MnIrCoGe (F-43m), at 3 GPa by PBEsol+SOC => N(E) within ~0.2 eV of E$_{F}$ 0.290 states/eV per atom, maximum local spin moment 3.270 μ_B, maximum absolute m$_{orb}$ over all atomic sites 0.058 μ_B
WMoN (#12) by v2-sregTM => N(E) within ~0.2 eV of E$_{F}$ 0.538 states/eV per atom
Cu$_{2}$As (#129) by HSE06 => N(E) within ~0.2 eV of E$_{F}$ 0.279 states/eV per atom
TaRu5Si4 (P4/mmm), at 2 GPa by AM05+SOC => N(E) within ~0.2 eV of E$_{F}$ 0.369 states/eV per atom